Relaxed structures from a DFT study of Al on Si's site next to Si on N's site in Si3N4 (P63/m)

They can include metastable forms and reference structures, such as a clean host or a free molecule. Learned potentials proposed many of the starting structures, and made any amorphous part.

A periodic cell (AlN95Si72, charge -2), relaxed in DD-r2SCAN (24.8% exact exchange):
168
Lattice="0 -13.1054 0 11.3496 -6.5527 0 -3.7832 6.5527 11.5686" pbc="T T T"
N 1.421 -6.357 0.632
N 3.804 -2.113 0.64
N 8.577 -15.283 0.734
Si 5.384 -14.602 0.719
Si 9.982 -14.268 0.73
N 5.236 -12.895 0.737
N 1.344 -11.204 0.709
N 8.939 -11.151 0.726
Si -0.212 -10.464 0.721
Si 7.366 -10.447 0.744
N -0.007 -8.755 0.697
N 4.828 -8.747 0.706
N 7.571 -8.739 0.74
Si 1.597 -8.088 0.697
Si 9.152 -8.073 0.722
Si 6.192 -7.706 0.729
N 8.937 -6.363 0.704
N 5.125 -4.581 0.713
Si 3.571 -3.805 0.663
N 0.994 -2.124 0.706
Si 2.402 -1.128 0.714
N 2.401 -8.821 1.978
N 2.676 -4.109 2.036
N 10.318 -17.565 2.143
Si 4.002 -9.287 2.132
Si 1.441 -5.362 2.094
N -0.006 -4.372 2.134
Si 7.75 -15.78 2.17
N 6.175 -15.093 2.163
N 2.378 -13.314 2.171
N 9.942 -13.324 2.175
Si 5.197 -11.997 2.196
Si 2.211 -11.59 2.16
Si 9.781 -11.605 2.172
N 3.824 -10.996 2.183
N 6.573 -10.954 2.186
N 9.979 -8.515 2.165
N 6.132 -6.759 2.174
Si 8.902 -5.427 2.153
Si 5.937 -5.033 2.176
N 7.538 -4.383 2.16
Si 0.219 -2.67 2.16
N 8.511 -15.26 3.617
Si 5.335 -14.679 3.623
Si 9.949 -14.293 3.614
N 5.239 -12.952 3.626
N 1.365 -11.137 3.612
N 8.947 -11.144 3.617
Si -0.269 -10.512 3.605
Si 7.37 -10.446 3.624
N -0.15 -8.847 3.607
N 4.782 -8.782 3.617
N 7.549 -8.736 3.619
Al 1.596 -8.459 3.614
Si 9.139 -8.075 3.608
Si 6.145 -7.718 3.618
Si 2.535 -6.43 3.617
N 8.93 -6.363 3.603
N 5.134 -4.538 3.617
Si 3.459 -3.972 3.616
N 3.761 -2.209 3.617
N 0.985 -2.143 3.612
Si 2.41 -1.168 3.613
Si 5.198 -11.999 5.056
Si 2.212 -11.592 5.063
N 3.824 -10.998 5.057
N 6.572 -10.955 5.063
Si 4.004 -9.289 5.102
N -1.407 -6.77 5.052
N 6.131 -6.76 5.062
Si 1.44 -5.361 5.14
Si 8.902 -5.427 5.052
Si -1.57 -5.052 5.062
Si 5.937 -5.033 5.057
N -0.008 -4.371 5.099
N 7.538 -4.382 5.061
Si 0.217 -2.669 5.063
Si 7.75 -2.673 5.064
N -1.373 -1.963 5.05
N 6.174 -1.988 5.084
N 2.38 -0.21 5.057
N -1.031 2.094 5.066
N 2.404 -8.82 5.249
N 2.676 -4.108 5.196
N 8.576 -15.277 6.499
N 5.237 -12.896 6.52
N 1.347 -11.204 6.513
N 8.936 -11.151 6.508
Si -0.209 -10.46 6.485
Si 7.362 -10.449 6.509
N -0.003 -8.752 6.515
N 4.831 -8.753 6.529
N 7.568 -8.741 6.5
Si 1.601 -8.085 6.53
Si 9.149 -8.073 6.492
Si -1.365 -7.712 6.497
Si 6.191 -7.707 6.508
N 8.933 -6.363 6.497
N 5.126 -4.581 6.521
N 0.992 -2.124 6.518
Si 5.383 -1.498 6.53
Si 2.402 -1.13 6.513
N 1.422 -6.354 6.602
Si 3.571 -3.807 6.568
N 3.804 -2.115 6.597
N -1.406 -6.758 7.942
Si -1.576 -5.04 7.95
N 7.559 -4.368 7.942
N -1.374 -1.965 7.934
Si -2.417 1.151 7.925
N -1.022 2.166 7.929
Si 5.162 -11.948 7.951
N 3.781 -10.924 7.95
N 6.557 -10.936 7.956
Si 3.989 -9.214 7.962
N 2.424 -8.509 8.004
N 6.154 -6.756 7.955
Si 1.39 -5.397 8.002
Si 5.971 -5.038 7.954
N 0.006 -4.363 7.977
N 2.769 -4.352 8.006
Si 0.209 -2.654 7.953
Si 7.783 -2.663 7.951
N 6.212 -1.96 7.97
N 2.385 -0.199 7.97
Si 2.195 1.509 7.953
Si 7.358 -10.44 9.399
N 0.009 -8.726 9.376
N 4.807 -8.73 9.409
N 7.565 -8.732 9.386
Si 1.592 -8.051 9.421
Si -1.366 -7.698 9.388
Si 6.191 -7.702 9.402
N 1.409 -6.336 9.45
N -2.416 -4.59 9.392
N 5.155 -4.59 9.411
Si 3.58 -3.881 9.435
N 1.015 -2.16 9.398
N 3.789 -2.175 9.436
Si -2.2 -1.504 9.372
Si 5.37 -1.508 9.405
Si 2.409 -1.147 9.408
N -2.384 0.21 9.356
N 5.185 0.207 9.393
N 1.365 1.963 9.395
Si -0.209 2.674 9.364
N -2.762 4.39 9.392
Si 5.149 -11.959 10.838
N 3.775 -10.925 10.842
N 6.546 -10.947 10.836
N 6.158 -6.761 10.85
N -1.4 -6.75 10.825
Si -1.588 -5.041 10.839
N 7.574 -4.364 10.824
Si 0.202 -2.655 10.841
Si 7.781 -2.656 10.839
N -1.368 -1.96 10.79
N 6.2 -1.961 10.843
Si -2.392 1.153 10.801
Si 2.185 1.515 10.848
N -1.017 2.201 10.795
Si 3.998 -9.219 10.851
N 2.431 -8.513 10.855
Si 1.379 -5.389 10.879
Si 5.994 -5.043 10.852
N -0.004 -4.365 10.863
N 2.775 -4.377 10.872
N 2.375 -0.202 10.853

A periodic cell (AlN95Si72), relaxed in r2SCAN:
168
Lattice="0 -13.173 0 11.4081 -6.5865 0 -3.8027 6.5865 11.6245" pbc="T T T"
N -0.004 -8.784 0.635
N 8.618 -15.327 0.714
Si 5.388 -14.698 0.721
Si 10.034 -14.342 0.694
N 5.17 -12.984 0.711
N 1.362 -11.217 0.711
N 8.999 -11.208 0.739
Si -0.203 -10.487 0.691
N 4.807 -8.781 0.73
Si 1.573 -8.105 0.687
N 1.422 -6.382 0.711
N 9.021 -6.359 0.734
N 5.194 -4.516 0.689
Si 3.59 -3.895 0.715
N 1.049 -2.208 0.712
N 3.795 -2.185 0.732
Si 2.42 -1.153 0.721
Si 7.402 -10.515 0.77
Si 9.204 -8.086 0.768
Si 6.196 -7.721 0.75
N 7.603 -8.78 0.872
N 10.396 -17.515 2.144
N 10.067 -13.419 2.144
N 2.353 -8.597 2.131
N 6.109 -6.668 2.066
Si 6.021 -4.985 2.142
Si 7.823 -15.802 2.178
N 6.233 -15.117 2.179
N 2.363 -13.392 2.179
Si 5.131 -12.057 2.172
Si 2.18 -11.672 2.171
Si 9.868 -11.711 2.156
N 6.598 -11.137 2.179
N 3.768 -11.01 2.151
Si 3.935 -9.291 2.157
N 10.139 -8.491 2.178
Si 1.413 -5.451 2.173
Si 9.004 -5.361 2.158
N 0.028 -4.412 2.175
N 2.807 -4.426 2.174
N 7.621 -4.338 2.176
Si 0.265 -2.704 2.172
N 8.62 -15.293 3.633
Si 5.387 -14.705 3.634
Si 10.051 -14.326 3.627
N 5.126 -12.999 3.628
N 9.035 -11.425 3.62
N 1.349 -11.226 3.628
Si -0.215 -10.486 3.624
N 0.004 -8.782 3.625
N 4.559 -8.767 3.618
Si 1.595 -8.126 3.624
Al 5.791 -7.465 3.644
N 1.452 -6.397 3.63
N 9.174 -6.236 3.621
N 5.204 -4.541 3.625
Si 3.598 -3.909 3.632
N 1.086 -2.238 3.624
N 3.804 -2.201 3.639
Si 2.435 -1.161 3.63
Si 7.418 -10.852 3.669
Si 9.486 -7.926 3.67
Si 7.552 -8.758 4.213
Si 5.097 -12.105 5.111
Si 2.173 -11.676 5.087
N 6.6 -11.289 5.136
N 3.765 -11.018 5.107
Si 3.936 -9.301 5.081
N 2.361 -8.596 5.116
N -1.345 -6.825 5.109
Si 1.421 -5.456 5.088
Si 8.996 -5.353 5.086
Si -1.527 -5.118 5.088
Si 5.998 -4.935 5.131
N 0.04 -4.408 5.086
N 2.813 -4.425 5.098
N 7.614 -4.331 5.089
Si 0.328 -2.708 5.107
Si 7.823 -2.621 5.089
N 6.231 -1.941 5.097
N -1.128 -1.815 5.137
N 2.362 -0.223 5.089
N -1.016 2.24 5.102
N 5.98 -6.604 5.231
N 7.612 -8.788 6.179
N 1.359 -11.219 6.546
N 9.019 -11.195 6.521
Si 7.4 -10.6 6.492
N 4.815 -8.804 6.524
Si 6.129 -7.677 6.503
N 8.994 -6.355 6.522
N 3.797 -2.186 6.549
Si -2.122 -1.467 6.493
N 8.616 -15.321 6.553
N 5.119 -13.012 6.582
Si -0.207 -10.487 6.556
N -0.003 -8.782 6.592
Si 1.577 -8.109 6.561
Si -1.371 -7.75 6.562
N 1.427 -6.384 6.551
N 5.198 -4.461 6.598
Si 3.579 -3.887 6.567
N 1.103 -2.243 6.577
Si 5.387 -1.542 6.565
Si 2.436 -1.148 6.556
Si 5.165 -12.028 7.995
N 3.796 -10.98 8.001
N 6.592 -11.004 7.961
Si 4.008 -9.269 7.992
N 2.429 -8.558 8.003
N -1.407 -6.788 8.004
N 6.184 -6.79 7.988
Si 1.39 -5.433 8.001
Si -1.58 -5.069 7.994
Si 6.01 -5.044 8.001
N 0.004 -4.396 7.994
N 2.787 -4.414 8.016
N 7.606 -4.383 7.999
Si 0.228 -2.687 7.994
Si 7.812 -2.665 8.002
N -1.371 -1.964 7.962
N 6.234 -1.959 8.018
N 2.381 -0.205 8.002
Si -2.427 1.167 7.992
Si 2.204 1.516 7.995
N -1.024 2.179 7.998
N 7.604 -8.781 9.332
Si 7.397 -10.501 9.417
N 4.824 -8.77 9.44
Si 6.215 -7.741 9.428
N -2.427 -4.61 9.434
N 1.014 -2.178 9.446
Si -2.21 -1.514 9.416
N -2.397 0.206 9.434
N 1.372 1.972 9.441
Si -0.21 2.677 9.448
N -0.001 -8.779 9.458
Si 1.592 -8.103 9.452
Si -1.384 -7.742 9.453
N 1.413 -6.378 9.451
N 5.177 -4.615 9.46
Si 3.593 -3.912 9.47
N 3.8 -2.193 9.48
Si 5.393 -1.515 9.468
Si 2.414 -1.154 9.453
N 5.215 0.209 9.453
N -2.789 4.415 9.452
Si 5.184 -12.011 10.896
N 3.804 -10.976 10.894
N 6.585 -10.987 10.868
Si 4.009 -9.26 10.894
N 2.432 -8.548 10.897
N -1.42 -6.789 10.897
N 6.204 -6.794 10.878
Si 1.379 -5.429 10.904
Si -1.593 -5.067 10.89
Si 6.016 -5.07 10.899
N -0.004 -4.39 10.885
N 2.789 -4.406 10.928
N 7.604 -4.393 10.894
Si 0.206 -2.675 10.895
Si 7.811 -2.676 10.902
N -1.384 -1.975 10.866
N 6.221 -1.967 10.927
N 2.387 -0.209 10.894
Si -2.419 1.158 10.89
Si 2.21 1.523 10.894
N -1.02 2.175 10.894

A periodic cell (AlN95Si72, charge -2), relaxed in r2SCAN:
168
Lattice="0 -13.173 0 11.4081 -6.5865 0 -3.8027 6.5865 11.6245" pbc="T T T"
N 1.427 -6.39 0.634
N 3.824 -2.124 0.643
N 8.622 -15.36 0.738
Si 5.412 -14.677 0.723
Si 10.034 -14.341 0.733
N 5.263 -12.961 0.741
N 1.351 -11.262 0.713
N 8.984 -11.209 0.73
Si -0.212 -10.518 0.724
Si 7.403 -10.501 0.748
N -0.006 -8.8 0.701
N 4.853 -8.791 0.709
N 7.61 -8.784 0.744
Si 1.606 -8.129 0.699
Si 9.199 -8.114 0.725
Si 6.224 -7.746 0.732
N 8.984 -6.395 0.707
N 5.151 -4.605 0.716
Si 3.59 -3.825 0.664
N 0.998 -2.133 0.709
Si 2.415 -1.134 0.717
N 2.413 -8.861 1.99
N 2.687 -4.13 2.04
Si 4.022 -9.334 2.142
Si 1.447 -5.39 2.104
N -0.008 -4.394 2.144
N 10.372 -17.654 2.153
Si 7.79 -15.86 2.181
N 6.207 -15.171 2.174
N 2.391 -13.384 2.181
N 9.995 -13.392 2.185
Si 5.222 -12.06 2.208
Si 2.222 -11.653 2.171
Si 9.831 -11.665 2.183
N 3.842 -11.052 2.194
N 6.605 -11.011 2.197
N 10.03 -8.558 2.175
N 6.163 -6.794 2.185
Si 8.949 -5.455 2.163
Si 5.968 -5.059 2.186
N 7.578 -4.406 2.17
Si 0.219 -2.683 2.171
N 8.556 -15.338 3.635
Si 5.359 -14.758 3.641
Si 10.001 -14.366 3.631
N 5.264 -13.021 3.644
N 1.371 -11.197 3.629
N 8.991 -11.203 3.635
Si -0.268 -10.563 3.622
Si 7.407 -10.5 3.642
N -0.147 -8.888 3.624
N 4.806 -8.825 3.635
N 7.587 -8.781 3.636
Al 1.607 -8.488 3.631
Si 9.186 -8.116 3.625
Si 6.177 -7.758 3.635
Si 2.557 -6.451 3.635
N 8.977 -6.395 3.62
N 5.162 -4.562 3.634
Si 3.471 -4.008 3.633
N 0.989 -2.154 3.63
N 3.779 -2.228 3.635
Si 2.424 -1.178 3.631
Si 5.223 -12.061 5.08
Si 2.223 -11.654 5.087
N 3.843 -11.054 5.081
N 6.605 -11.012 5.088
Si 4.023 -9.336 5.127
N -1.413 -6.805 5.076
N 6.161 -6.795 5.087
Si 8.949 -5.454 5.076
Si -1.579 -5.078 5.087
Si 5.969 -5.059 5.081
N -0.009 -4.393 5.124
N 7.578 -4.404 5.085
Si 0.218 -2.683 5.088
Si 7.79 -2.686 5.088
N -1.38 -1.973 5.074
N 6.206 -1.998 5.109
N 2.393 -0.212 5.08
N -1.035 2.106 5.089
Si 1.446 -5.39 5.165
N 2.687 -4.13 5.227
N 2.416 -8.859 5.272
N 8.62 -15.355 6.531
N 1.353 -11.262 6.543
N 8.981 -11.21 6.54
Si -0.209 -10.514 6.516
Si 7.4 -10.503 6.54
N -0.003 -8.797 6.546
N 7.606 -8.786 6.532
Si 9.196 -8.115 6.523
Si -1.372 -7.752 6.528
Si 6.222 -7.747 6.54
N 8.981 -6.396 6.527
N 0.996 -2.133 6.549
Si 2.414 -1.137 6.544
N 5.265 -12.963 6.551
N 4.856 -8.797 6.561
Si 1.61 -8.127 6.563
N 1.428 -6.388 6.635
N 5.152 -4.606 6.553
Si 3.59 -3.827 6.603
N 3.824 -2.126 6.629
Si 5.411 -1.506 6.562
Si 5.189 -12.01 7.99
N 3.801 -10.98 7.989
N 6.59 -10.994 7.995
Si 4.01 -9.261 8.002
N 2.437 -8.553 8.043
N -1.413 -6.792 7.981
N 6.185 -6.791 7.994
Si 1.397 -5.426 8.042
Si -1.584 -5.066 7.988
Si 6.002 -5.065 7.993
N 0.006 -4.385 8.016
N 2.784 -4.376 8.047
N 7.598 -4.39 7.98
Si 0.21 -2.667 7.991
Si 7.823 -2.677 7.99
N -1.381 -1.975 7.972
N 6.245 -1.97 8.009
N 2.397 -0.2 8.008
Si -2.429 1.157 7.963
Si 2.207 1.516 7.991
N -1.027 2.176 7.967
Si 7.396 -10.494 9.444
N 0.01 -8.772 9.421
N 7.605 -8.777 9.432
Si -1.373 -7.737 9.434
Si 6.223 -7.742 9.448
N -2.429 -4.614 9.438
N 1.02 -2.17 9.443
Si -2.211 -1.512 9.417
N -2.396 0.211 9.4
N 5.212 0.208 9.438
N 1.372 1.973 9.439
Si -0.209 2.687 9.408
N -2.776 4.414 9.437
N 4.833 -8.775 9.455
Si 1.601 -8.093 9.467
N 1.417 -6.369 9.496
N 5.182 -4.614 9.457
Si 3.599 -3.902 9.482
N 3.809 -2.187 9.481
Si 5.397 -1.516 9.45
Si 2.422 -1.153 9.453
N -1.375 -1.971 10.842
N -1.022 2.211 10.845
Si 5.176 -12.021 10.89
N 3.795 -10.981 10.894
N 6.58 -11.004 10.889
Si 4.019 -9.266 10.904
N 2.444 -8.557 10.908
N -1.408 -6.784 10.878
N 6.189 -6.796 10.903
Si 1.386 -5.417 10.932
Si -1.596 -5.068 10.892
Si 6.025 -5.069 10.905
N -0.004 -4.388 10.915
N 2.789 -4.4 10.925
N 7.613 -4.386 10.877
Si 0.203 -2.669 10.893
Si 7.821 -2.669 10.891
N 6.232 -1.971 10.896
N 2.387 -0.202 10.905
Si -2.404 1.158 10.853
Si 2.197 1.522 10.9
